First-principles data

HSE run on self-trapped holes (a peroxide at charge +2) in amorphous InGaZnO4 (cooled at 3 K/ps), on atoms within a few Å of an O site at the top of the valence band, originally bonded to Zn at 1.86 Å, In at 2.03 Å, In at 2.10 Å, Fermi level at the conduction band minimum, against the perfect film (remark: a learned potential made the glass; not checked against measurements, and a related check on crystals missed; a single hole may be bound too weakly; one site in one model) finished: E_form, charge state +1 = 2.04 eV